{"compound": "tetragonal Cd2HgMgTe4", "space_group": "P-42m", "system": "at p = 1 GPa", "method": "DFT (r2SCAN)", "remark": "without LO-TO splitting", "maximum zone-center phonon frequency (no LO-TO splitting) [cm^-1]": 256}
{"compound": "hexagonal NiRhTa", "space_group": "P6_3/mmc", "method": "DFT (LDA)", "ΔHf [eV per atom]": -0.45}
{"compound": "tetragonal Al3NbZn2", "space_group": "P4/mmm", "method": "PET-OMAD-S (machine-learned potential)", "lowest ω_opt(Γ) (< 0 if imaginary) [cm^-1]": 29.07}
{"compound": "tetragonal Co2RuW", "space_group": "I-4m2", "method": "DFT (r2SCAN)", "net spin moment [μB per atom]": 0.70}
{"compound": "orthorhombic C4Ru2VW", "space_group": "Pmm2", "method": "DFT-PBEsol", "lowest ω_opt(Γ) (< 0 if imaginary) [cm^-1]": 168.9, "total EPC strength λ": 0.175, "electronic MFP λe (T = 300 K) [nm]": 17.00}
{"compound": "cubic AlLu3N", "space_group": "Pm-3m", "method": "DFT (r2SCAN)", "remark": "without LO-TO splitting", "maximum zone-center phonon frequency (no LO-TO splitting) [cm^-1]": 462}
{"compound": "orthorhombic CaGa2Se2Te2", "space_group": "Cccm", "method": "HISS", "calculated band gap [eV]": 2.09}
{"compound": "rhombohedral ordered Sc0.5Al0.5N", "space_group": "R-3m", "system": "uniaxial strain ∥ [11-20]: -2.4%", "method": "DFT (r2SCAN)", "total energy per atom referenced to zero strain [meV atom⁻¹]": 7.858, "longitudinal stress in uniaxial tension (+) or compression (−) [GPa]": -10.68}
{"compound": "triclinic BrINbS2", "space_group": "P-1", "method": "rVV10", "remark": "without LO-TO splitting", "maximum zone-center phonon frequency (no LO-TO splitting) [cm^-1]": 549}
{"compound": "rhombohedral PdS2Ta", "space_group": "R-3m", "method": "DFT (r2SCAN)", "ΔHf [eV per atom]": -0.83}
{"compound": "monoclinic Al2As2GaInSb2", "space_group": "Pm", "method": "DFT-PBEsol", "Hill-averaged shear modulus GH [GPa]": 29.22, "Young's modulus (Voigt–Reuss–Hill average) [GPa]": 74.82, "highest zone-center phonon frequency of the computed cell [cm^-1]": 350.1, "InGa3As2Sb2–InAl3As2Sb2 mixing energy (Pm endmembers as reference) [meV atom⁻¹]": 3.419, "Poisson's ratio from the Hill-averaged bulk and shear moduli": 0.280, "empirical-model Hv [GPa]": 4.412}
{"compound": "Pt4Pd6LiCu", "space_group": "I4/mmm", "method": "vdW-DF3-opt1", "density of states within about 0.4 eV of the Fermi energy [states/eV per atom]": 1.280}
{"compound": "Ti2MoCu", "space_group": "P4/mmm", "method": "rev-vdW-DF2", "calculated band gap [eV]": 0.00}
{"compound": "monoclinic CsH2RbS2", "space_group": "Pm", "system": "(100) in-plane biaxial strain of -0.75%", "method": "hybrid DFT (HSE06)", "volume [Å³ per atom]": 29.5}
{"compound": "monoclinic Br4I2MgTh", "space_group": "C2/m", "method": "rVV10", "ΔHf [eV per atom]": -1.74}
{"compound": "1T-S2Ti", "system": "sheared by +1.12% between the [11-20] and [1-100] axes", "method": "r2SCAN+D3(BJ)", "average nearest-neighbour interatomic distance [Å]": 2.410, "minimum first-shell coordination distance d_min of Ti [Å]": 2.410, "longest Ti–neighbour distance in the first coordination sphere [Å]": 2.420}
{"compound": "rhombohedral NY2", "space_group": "R-3m", "method": "DFT (r2SCAN)", "resistivity ρ at 300 K [μΩ cm]": 46.6}
{"compound": "monoclinic ordered Cs0.2Na0.8H", "space_group": "C2/m", "method": "PET-MAD-S 1.6 (machine-learned potential)", "Debye temperature from elastic constants [K]": 307.4}
{"compound": "CdInAsS", "space_group": "R3m", "system": "+1.5% uniaxial strain along [0001]", "method": "hybrid DFT (HSE06)", "a-axis length [Å]": 4.237, "unit-cell parameter c [Å]": 21.06, "ρ [g/cc]": 5.085, "average nearest-neighbour interatomic distance [Å]": 2.580, "minimum first-shell coordination distance d_min of As [Å]": 2.605, "longest As–neighbour distance in the first coordination sphere [Å]": 2.648}
{"compound": "cubic Ba2CoO6Sb", "space_group": "Fm-3m", "method": "DFT-PBEsol", "remark": "not the ground state", "volume [Å³ per atom]": 13.1}
{"compound": "Ag3AlGa2O6", "space_group": "C2/m", "system": "-1% uniaxial strain along [001]", "method": "DFT (r2SCAN)", "total (electronic + ionic) dielectric constant": 10.4}
{"compound": "CdZn6S7", "space_group": "R3m", "system": "+3.6% shear strain between [11-20] and [0001]", "method": "PBE0", "calculated direct gap Eg,dir [eV]": 3.406, "total energy per atom referenced to zero strain [meV atom⁻¹]": 2.237, "shear stress component [GPa]": 0.965}
{"compound": "monoclinic ordered Hf0.5Ti0.5Se2", "space_group": "P2/m", "system": "at p = 1 GPa", "method": "optB88-vdW", "volume [Å³ per atom]": 23.1}
{"compound": "monoclinic AgCNO", "space_group": "P2_1/m", "method": "DFT (LDA)", "calculated direct gap Eg,dir [eV]": 3.360}